formula & space group & functional & remark & lowest optical phonon at the zone centre (negative if imaginary) [cm⁻¹] \\
\hline
K₂PbTiTe₄ & P2/m & DFT (PBEsol) & doubtful & -53.47 \\